Calculations on the initial uptake of tetrakis(dimethylamido)hafnium with no inhibitor on bare W(110) versus amorphous HfO2 with 6.7 OH per nm² (precursor at 10 Pa) with transition-state theory on optB88-vdW//r²SCAN+rVV10 (no better than guessing on published processes) (remark: r2SCAN+rVV10 missed its lab check on sticking probabilities; first steps on ideal surfaces, not a film's selectivity; one patch of a glass that a learned potential made; this approach missed its lab check on selectivity; uptake on W(110) may be too high) yield a log10 of the uptake rate on W(110) over that on HfO2 (150 °C) of 0.0, a log10 of the uptake rate on W(110) over that on HfO2 (250 °C) of 0.0 and a log10 of the uptake rate on W(110) over that on HfO2 (350 °C) of 0.0.